Simulation summary

bilayer of LiAuI4; r2SCAN+rVV10 (remark: this method failed a lab check: normal stiffness); normal stiffness 43.5 GPa/nm
GaN/Ga0.625In0.375N heterostructure on In0.125Ga0.875N(10−10); HSE06 with spin–orbit coupling; E_c(second layer) - E_c(first layer) -0.762 eV; calculated band gap of the first layer 2.98 eV; calculated band gap of the second layer 1.98 eV
HfSiO4(100) grown on Pd3P2S8(0001); r2SCAN+rVV10; ideal work of separation (W_sep) 0.162 J/m^2; shortest interfacial contact distance 2.82 Å; interfacial dipole energy 1.04 eV
hexagonal NbN(10-10) grown on SrTe(100); r2SCAN+rVV10 (remark: this method failed a lab check: work of separation); ideal work of separation (W_sep) 0.582 J/m^2
ZrSeS on PtS2; r2SCAN+rVV10 with HSE06 band edges; E_c(top layer) - E_c(bottom layer) -0.592 eV
HoRh(110) grown on AlN(10-10); r2SCAN+rVV10 (remark: this method failed a lab check: work of separation); ideal work of separation (W_sep) 2.11 J/m^2
P63/mmc Zn(0001) on P63mc AlN(10-10); r2SCAN+rVV10; shortest interfacial contact distance 2.00 Å; interfacial dipole energy 0.450 eV
V5B6 (Pmma); r²SCAN; ΔE_f -0.89 eV/atom